F-decorated V_As near the interface between Al2O3 and cation-terminated In0.5Ga0.5As(001), 2.0 Å from interface 1 into the In0.5Ga0.5As, whose upper (001) face is cation-terminated and abuts Al2O3 by HISS (remark: one site in one model; shallow levels aren't counted) => charge state with minimum formation energy at the In0.5Ga0.5As VBM 2 e, most stable defect charge when the Fermi energy is at the bottom of the In0.5Ga0.5As conduction band 0.00 e
vacant In site close to the coherent, pseudomorphic In0.5Ga0.5As/InP(001) interface, 5.1 Å into the In0.5Ga0.5As from interface 1, site bonded to 4 As by HISS (remark: one site in one model; shallow levels aren't counted; the defect moves or rebonds away from this site) => charge state with minimum formation energy at the In0.5Ga0.5As VBM 3 e, most stable defect charge when the Fermi energy is at the bottom of the In0.5Ga0.5As conduction band -3 e